Computed values

crystal; space group; case; theory; electron effective mass m* [m₀]
lead hafnium zirconium oxide Pb2HfZrO6; P4/mmm; on the lattice of Pb2HfTiO6; PBE; 0.25